At the DD-PBE0 on HSE06 geometries level, a Zn substitutional on Al adjacent to the H interstitial in wurtzite aluminium nitride (P6_3mc, hexagonal) (charge -1, spin 1/2, about Cs symmetry, nucleus: Al with 4 N at 1.88 to 1.91 Å and 1 H at 1.96 Å, 1.96 Å from the atom with the most spin, mean of 2 alike) (remark: this charge is never the stable one) shows a ²⁷Al quadrupolar coupling constant of -1.95 MHz and a spin-up minus spin-down electron count in the atom's Voronoi cell of 0.004 electrons.

According to r2SCAN meta-GGA, a Ga atom (bonded to 4 O; 3.63 Å from the defect) at an O vacancy holding one H (charge +1; as H on metal; the missing O was bonded to 1 Ga and 2 Zn; nearest metals Zn at 2.0 Å, Ga at 2.1 Å, Zn at 2.3 Å, Ga at 2.9 Å and Ga at 3.2 Å) in amorphous Ga-Zn oxide (Ga:Zn = 1:1) (remark: such values missed their lab check; a learned potential made the glass) has a gallium-71 quadrupolar coupling C_Q of 11.2 MHz and an EFG tensor asymmetry of 0.35.

At the r2SCAN ΔSCF level, an O atom (neighbours Zn at 1.98 Å (which has 3 O), Zn at 1.99 Å (4 O), Zn at 2.02 Å (4 O), In at 2.30 Å (6 O); 2.33 Å from the defect) at an O vacancy holding one H (charge +1; as H on metal; the missing O was bonded to 4 Zn; nearest metals Zn at 1.9 Å, Zn at 1.9 Å, Zn at 1.9 Å, Zn at 2.2 Å and Ga at 3.4 Å) in amorphous In-Ga-Zn-O (In:Ga:Zn = 5:1:6) (remark: not checked against measurements; a learned potential made the glass; without the cell's charged background, about 0.2 eV higher per unit of positive charge) shows an O 1s BE shift vs. mean O BE of the defect-free film of 0.43 eV.

At the transition-state theory on ωB97M-V//r2SCAN+rVV10 with a CCSD(T) cluster correction level, the ligand transfer F* + CH3COOH → CH3COO* + HF, which hands CH3COO to a top Si atom (originally bonded to 3 O and 1 F) on crystalline SiO2 in the α-cristobalite form, (101) face, with 4.9 F atoms/nm² (1.63 nm² cell) (remark: r2SCAN+rVV10 missed its lab check on barriers) shows a log10 of the rate per vacant site in s⁻¹ for barrier crossing from the gas phase, 1 Torr and 150 °C of -7.2, a log10 of the rate per vacant site in s⁻¹ for barrier crossing from the gas phase, 1 Torr and 250 °C of -5.8, a log10 of the rate per vacant site in s⁻¹ for barrier crossing from the gas phase, 1 Torr and 350 °C of -4.8, a log10 of the unimolecular rate constant in s⁻¹ at 150 °C, adsorbed state to transition state of -1.2, a log10 of the unimolecular rate constant in s⁻¹ at 250 °C, adsorbed state to transition state of 1.2 and a log10 of the unimolecular rate constant in s⁻¹ at 350 °C, adsorbed state to transition state of 2.9.

According to RPBE//r2SCAN+rVV10, the reaction O-H* + TaCl5 → O-TaCl4* + HCl (first ligand exchange) on hydroxylated m-ZrO2(001) (7.5 bridging OH nm⁻²) (1.07 nm² cell) (remark: r2SCAN+rVV10 missed its lab check on barriers; a higher saddle may lie on the way; a lower path may exist; the saddle may be that of another motion) has an activation energy (from an intermediate) of 1.09 eV, a TS energy relative to isolated reactants of 0.53 eV and a reverse energy barrier starting from an intermediate of 1.01 eV.

At the RPBE//rev-vdW-DF2 level, the reaction Zr(cyclo[CCHCHCHCH])(Cp)* → Zr(Cp)* + cyclo[CCHCHCHCH]* on Si-terminated ZrSi2(021) (axes c < a < b) (remark: this method puts whole depositions too far uphill) shows a surface reaction energy ΔE, each adsorbate in its own cell of 0.42 eV.

According to DFT (PBEsol), randomly placed interstitial C atoms in CoSi2 (Fm-3m) (2.9 per 100 lattice sites, begun near sites of Co, with those atoms pushed between the sites instead) has a d_min(C–C) of 3.23 Å, a shortest C–Co distance of 2.14 Å, a shortest C–Si distance of 1.86 Å, a d_min(Co–Co) of 2.52 Å, a shortest Co–Si distance of 2.13 Å and a d_min(Si–Si) of 2.36 Å.

At the r2SCAN meta-GGA level, a Zn atom (bonded to 4 O; 2.82 Å from the defect) at an O vacancy holding one H (charge -1; as H on metal; the missing O was bonded to 4 In; nearest metals In at 2.0 Å, In at 2.0 Å, In at 2.5 Å, In at 2.5 Å and Zn at 3.4 Å) in amorphous In-Ga-Zn-O (In:Ga:Zn = 10:1:1) (remark: such values missed their lab check; a learned potential made the glass; it may ionize in a larger cell; metals trap two of the electrons, and in HSE06 such forms are almost never as stable as charge +1) shows a zinc-67 quadrupolar coupling C_Q of 20.2 MHz and an EFG tensor asymmetry of 0.77.

At the DFT (PBEsol) level, the band of the antisymmetric N-H stretch of weakly hydrogen-bonded NH2 bonded to Si (one mode per cell) at the reacting site after the step N-H* + Si(nPr)(OMe)3 → N-Si(nPr)(OMe)2* + MeOH on β-Si3N4(0001) with surface densities of 6.0 nm⁻² for NH2 and 6.0 nm⁻² for NH (1.5 nm² cell) (remark: not checked against measurements; the product may have lower forms; rough, from few k-points) shows an absolute IR intensity A per cell (E ∥ surface, both directions summed) of 110 km/mol.

According to r2SCAN+rVV10, the reaction Sn(OCH3)3* + F* + Si(CH3)3(OCH3)(g) → Sn(OCH3)4* + SiF(CH3)3(g) at a top Sn atom (originally bonded to 6 F) on SnF4(001) (1.65 nm² cell) (remark: not checked against measurements; a state may be metastable) has an energy change on ligand uptake of 0.07 eV.

According to r2SCAN+rVV10, a zero-bias junction of w-Al0.67Sc0.33N(0001) with Ti-terminated TiN(111) on both sides (8 cation planes thick, ordered alloy with zigzag chains of the rarer cation, rock-salt TiN strained to fit the film, single domain, with Ga in place of all the outermost cations at its top interface, polarized toward the top interface) (remark: not checked against measurements; the electrode is strained by up to 5.6%; an interface reacted) has a polarization along the film normal for the mid-film geometry at zero electric field, with respect to the layered hexagonal structure of 105.7 μC cm⁻², a dielectric displacement at the film centre of 106.0 μC cm⁻² and an out-of-plane strain ε_zz in the middle of the film (vs. bulk at the same in-plane lattice constants) of 0.3 %.

At the rev-vdW-DF2 level, the band of the rock of SiH2 bonded to N and O (one mode per cell) at the reacting site before the step O-H* + O-SiH2(NEt2)* → (O)2SiH2* + HNEt2 (earlier: SiH2(NEt2)2 binds at O-H and loses NEt2 as HNEt2) on amorphous InGaZnO4 with 6.9 OH per nm² (1.2 nm² cell) (remark: such values missed their lab check in r2SCAN+rVV10; one small patch, and a learned potential made the glass) shows a vibrational frequency in the harmonic approximation of 681 cm⁻¹.

According to rev-vdW-DF2, adsorbed Mo(CO)6 on the Si-terminated tetragonal-phase MoSi2(112) slab with a preadsorbed CO coverage of 8.5 nm⁻² (1.65 nm² cell) (remark: the surface itself rearranges; the layer rearranges into a lower form than its reference; an adsorbed state may be short-lived; may include a further rebuilding of the surface; the layer is metastable) has a net adsorbate charge (Bader partitioning of the electron density) of -2.17 e, a work function shift upon adsorption of -0.62 eV and a maximum harmonic vibrational wavenumber of the adsorbate of 2081 cm⁻¹.

At the DD-r2SCAN + one-dimensional multiphonon theory with HSE06 coupling level, a vanadium substitutional on Si adjacent to a vacancy on the C sublattice in 4H-carborundum (on the hexagonal site of C and the quasi-cubic site of Si, net spin 1 μB at charge +2 and 2 μB at charge +1, in a metastable form at charge +1) (remark: such values missed their lab check badly, and real capture can be far faster) shows a hole capture cross section by direct multiphonon emission at 300 K for the defect in charge state +1 of 8.5e-18 cm².

At the RPBE//r2SCAN+rVV10 level, the reaction Pb* + 2 F* + 2 SiBr4(g) → Pb vacancy + PbBr2(g) + 2 SiFBr3(g) at a top Pb atom (originally bonded to 7 F) on β-PbF2 (111) surface (1.35 nm² cell) (remark: r2SCAN+rVV10 missed its lab check on which materials etch; may include a rearrangement of the surface; the vacancy's form may be peculiar to r2SCAN+rVV10) shows an overall reaction energy, normalized per atom removed of 0.89 eV.

At the r2SCAN meta-GGA level, an O atom (bonded to 1 In, 1 Ga and 2 Zn; 3.56 Å from the defect) at an O vacancy (charge +2; the missing O was bonded to 2 In and 2 Zn; nearest metals In at 2.0 Å, In at 2.2 Å, Zn at 2.6 Å, Zn at 2.9 Å and Zn at 3.1 Å) in amorphous In-Ga-Zn oxide (In:Ga:Zn = 3:1:1) (remark: not checked against measurements; a learned potential made the glass; includes a lasting rearrangement of the glass; without the cell's charged background, about 0.2 eV higher per unit of positive charge; with the core hole its sign may differ) shows an initial-state O 1s core-level shift (CLS) from the mean O binding energy in the defect-free film of -0.15 eV and an initial-state contribution to the O 1s binding energy shift, referenced to the same atom with no defect present of 0.01 eV.

According to DD-PBE0 on HSE06 geometries, Cl on Si's site in diamond cubic Si (Fd-3m) (charge 0, spin 1/2, about C1 symmetry, nucleus: Si with 4 Si at 2.35 to 2.36 Å, 6.81 Å from the atom with the most spin) (remark: may be spin-contaminated) has a spin-up minus spin-down electron count in the atom's Voronoi cell of -0.021 electrons.

According to transition-state theory on r2SCAN+rVV10, the reaction SiMe3* → SiMe2* + Me* (further dissociation; following SiMe3(NMe2) → SiMe3* + NMe2*; the grafted Si is bonded to one Rh of the surface) on clean rhodium (111) surface (0.99 nm² cell) (remark: not checked against measurements; r2SCAN+rVV10's magnetism here may be an artefact) has a log₁₀ of the first-order rate constant for barrier crossing at 100 °C, in s⁻¹ of 11.1, a log₁₀ of the first-order rate constant for barrier crossing at 200 °C, in s⁻¹ of 11.3, a log₁₀ of the first-order rate constant for barrier crossing at 300 °C, in s⁻¹ of 11.5 and a log₁₀ of the first-order rate constant for barrier crossing at 400 °C, in s⁻¹ of 11.6.

At the DD-r2SCAN level, a W substitutional on Hf adjacent to the H interstitial in monoclinic hafnium dioxide (P2_1/c, monoclinic) (net spin 0 μB at charge +3 and 1 μB at charge +2) (remark: the pair isn't bound at some charges) shows a generalized coordinate change ΔQ, charge states +3/+2 of 1.60 amu^½ Å and a largest atom displacement on changing charge state, +3/+2 of 0.13 Å.

At the r2SCAN meta-GGA level, (Sc, V) co-doped monoclinic Hf0.5Zr0.5O2 (P21/c) with 9.38% Sc and 9.38% V on the cation sites (stress-free, one quasi-random Hf13Zr13Sc3V3O64 cell) (remark: not checked against measurements) shows a ΔE vs. Pca2_1 of -41.5 meV per formula unit.

At the DD-PBE0 on HSE06 geometries level, Zr on La's site next to interstitial O in hexagonal La2O3 (P-3m1) (charge 0, spin 1/2, about Cs symmetry, nucleus: La with 7 O at 2.33 to 2.91 Å, 5.29 Å from the atom with the most spin) (remark: this charge is never the stable one) shows a spin-up minus spin-down electron count in the atom's Voronoi cell of 0.000 electrons.

According to ωB97M-V/C-PCM//B3LYP-D4, the aqueous cleavage of the Zn-O bond of Zn(OH)(H2O)2-OZn(OH)(H2O)2 (a cluster model of an oxide of In, Ga, Zn or Sn, such as IGZO or ITO) by two HF (3 further explicit waters, etchant at 1 mol/L, its parts already together, a path on which the metal first binds the new group) (remark: this method missed its lab check; includes the metal's uptake of water; the metal may hold too few waters; forms with a further bridge, which can be much lower, were left out) has a G_rel of intermediate 3 (bond intact, new non-H2O ligand on metal, zero at separated reactants, 25 °C) of -51.8 kJ mol⁻¹ and a Gibbs free energy of the product complex relative to the separated reactants at 25 °C of -78.6 kJ mol⁻¹.

At the r2SCAN+rVV10 level, a single zirconium atom on the (100) face of palladium (remark: this method missed its lab check on metal adatoms; the slab's magnetism may be an artefact) shows an atomic adsorption energy with respect to the isolated atom (negative means binding) of -8.011 eV.

According to ωB97X-D3(BJ), the transition state for the gas-phase protolysis reaction W(CH3O)2Br3 + CH3OH → W(CH3O)3Br2 + HBr (doublet path) has a length of the developing hydrogen–bromine bond of 1.44 Å and a Mayer's bond order for the nascent hydrogen-bromine bond of 0.91.

At the r2SCAN meta-GGA level, Mo diffusion along the (21-31) twin boundary in hcp Ru (remark: this method missed its lab check) shows an E_m(Mo_Ru–V_Ru) along [-12-1-3] of 1.94 eV, a migration barrier of the pair of substitutional Mo and a vacancy on Ru sites (in the plane, perpendicular to [-12-1-3]) of 1.98 eV, a migration energy of the Mo interstitial or interstitialcy along [-12-1-3] of 1.34 eV and a migration barrier of the Mo interstitial or interstitialcy (in the plane, perpendicular to [-12-1-3]) of 1.77 eV.

According to r2SCAN+rVV10, Ti on Mo's site in free-standing monolayer MoS2 (2H) under 2% biaxial compression (remark: a lower bound, as the guest's own compounds aren't counted; not checked against measurements) has an uncharged-defect formation energy (Mo-rich, μ_Ti from bulk hcp Ti) of 0.05 eV and an uncharged-defect formation energy (S-rich, μ_Ti from bulk hcp Ti) of -2.68 eV.

At the r2SCAN meta-GGA level, a germanium vacancy (V_Ge) near the interface of SiO2 with (110)-oriented Si0.75Ge0.25 biaxially strained to match silicon (4.6 Å into the Si0.75Ge0.25 from interface 2, at a site bonded to 4 Si, Fermi level at the VBM of Si0.75Ge0.25, against Ge) (remark: one site in one model; not checked against measurements) shows a ΔH_f (q = -2) of 3.86 eV.

At the r2SCAN+rVV10 level, the 4-cation-layer rutile (P42/mnm) GeO2(110) slab in vacuum (2×1 cell, with 1 × (O replaced by 2 Cl) on each face per 36 Å² cell) (remark: not checked against measurements) shows a mean cation–anion bond length in cation layer 1 (numbered from the surface, average of the two faces) of 1.931 Å and a mean cation–anion bond length in cation layer 2 (numbered from the surface, average of the two faces) of 1.887 Å.

At the r2SCAN meta-GGA level, nickel interstitial in amorphous Ga2O3 (charge +2, Fermi level at mid-gap, mean over cells' lowest sites) (remark: not checked against measurements; a learned potential made the glass) shows an E_sol vs. bulk Ni of -1.19 eV and a solution energy (atomic Ni reference) of -5.78 eV.

At the HSE06 on r2SCAN geometries level, an In atom (bonded to 5 O at 2.08 to 2.28 Å) in amorphous indium-zinc oxide (1:5 In:Zn) (defect-free, quenched sample 3) (remark: such values missed their lab check, which had only other elements; a learned potential made the glass) shows a ¹¹⁵In quadrupolar coupling constant C_Q of 370 MHz.

According to r2SCAN meta-GGA, an Al substitutional on Zr in ordered Hf0.5Zr0.5O2 (Pc, monoclinic) (net spin 1 μB at charge 0 and 0 μB at charge -1) (remark: the same atoms are lower as another defect; such energies were too low in their lab check) has a vertical luminescence energy for conduction-band electron capture, initial defect charge 0 of 2.79 eV.

At the RPBE + defect scattering theory level, an additional atom of hafnium in tetragonal Al3Hf (I4/mmm, tetragonal) (having taken the site of one Al, which it pushed off, D022 structure) (remark: not checked against measurements; less reliable, as a host atom has left its site) shows a direction-averaged residual resistivity per atomic percent in the dilute limit of 19.1 μΩ cm per at.%.